Computed values

Within r2SCAN+U, Co2 O5 P1 [I4<sub>1</sub>/amd] (remark: the magnetic order is undecided) is found to have a largest local moment of 2.75 μ_B, a spontaneous magnetization of 0.27 T, an absolute spin polarisation at the Fermi level of 100 % and an energy by which FM order is favored over the best competing order of -7 meV per magnetic atom.
Within r2SCAN+U, Mn2 O7 Si2 [Cm] is found to have a largest local moment of 3.26 μ_B, a spontaneous magnetization of 0.00 T and an energy by which FM order is favored over the best competing order of -5 meV per magnetic atom.
Within r2SCAN+rVV10, Cr1 Mn1 O4 [Cmmm] is found to have a largest local moment of 2.42 μ_B, a spontaneous magnetization of 0.00 T, an absolute spin polarisation at the Fermi level of 0.0 % and an energy by which FM order is favored over the best competing order of -15 meV per magnetic atom. In experiments on Mn0.5Cr0.5O2 (alloy, orthorhombically distorted rutile, CaCl2 type, Pnnm), the saturation moment per atom is 0.107 μB.
Within PBE, Ge2 Np1 Pd2 [I4/mmm] is found to have a largest local moment of 3.73 μ_B, a spontaneous magnetization of 0.00 T, an absolute spin polarisation at the Fermi level of 0.0 % and an energy by which FM order is favored over the best competing order of -19 meV per magnetic atom.